Simulation summary

When Cs3RbF4 (Pm-3m) is calculated with LDA, the volume is 23.6 Å³/atom.
When rock-salt SnTe (Fm-3m) (at 6 GPa) is calculated with GGA-PBEsol (remark: without LO-TO splitting), the highest optical phonon frequency at Γ is 78 cm⁻¹. As measured, SnTe (rock salt, Fm-3m) at ambient pressure has a zone-centre TO phonon of 3.2 meV, or 25.8 cm⁻¹ (4 K).